First-principles data

Q: What does HSE06 give for a N substitutional on O complexed with a Sc substitutional on Zr (NO–ScZr) in monoclinic zirconia (P2₁/c, #14) (charge -1, spin 1/2, on the O site with 4 Zr at a mean 2.21 Å, about C1 symmetry, nucleus: Zr with 6 O at 2.09 to 2.25 Å and 1 N at 2.21 Å, 2.21 Å from the atom with the most spin) (remark: this charge is never the stable one; the isotropic part is numerically unsure by about 3 MHz; the isotropic part lacks core polarization)?
A: The A(⁹¹Zr) principal value (smallest in magnitude) is 9.67 MHz, the ⁹¹Zr hyperfine interaction tensor eigenvalue of second-largest magnitude is 10.2 MHz and the ⁹¹Zr principal hyperfine coupling constant of largest magnitude is 12.1 MHz.

Q: What does HSE06 give for a F substitutional on O complexed with a N substitutional on O (FO–NO) in zircon (ZrSiO₄) (charge +1, spin 1/2, about Cs symmetry, nucleus: Zr with 6 O at 2.05 to 2.25 Å, 1 N at 2.30 Å and 1 F at 2.34 Å, 2.3 Å from the atom with the most spin) (remark: the isotropic part is numerically unsure by about 3 MHz; the isotropic part lacks core polarization)?
A: The A(⁹¹Zr) principal value (smallest in magnitude) is 7.89 MHz, the ⁹¹Zr hyperfine interaction tensor eigenvalue of second-largest magnitude is 8.11 MHz and the ⁹¹Zr principal hyperfine coupling constant of largest magnitude is 9.72 MHz.